When interstitial F at the Σ9 (221)[11̄0] symmetric tilt grain boundary in CsCl-type RuAl (solute coverage of one atom per 0.80 nm²) is calculated with DFT (PBEsol) (remark: not checked against measurements), the E_seg at the most stable site, relative to a bulk RuAl interstitial site (negative = bound) is -2.63 eV.